DFT results

amorphous InGaZnO4 of low density (5.24 g/cm³), O atom (bonded to 2 In and 2 Zn; 2.70 Å from the defect) at an O vacancy holding one H (charge +1; as H on metal; the missing O was bonded to 1 In, 1 Ga and 1 Zn; nearest metals Zn at 1.8 Å, In at 2.0 Å, Ga at 2.8 Å, Zn at 3.0 Å and Zn at 3.3 Å) / r2SCAN (remark: such values missed their lab check; a learned potential made the glass; the structure isn't a minimum in HSE06) / oxygen-17 quadrupolar coupling C_Q: -1.71 MHz / quadrupolar asymmetry parameter η_Q: 0.53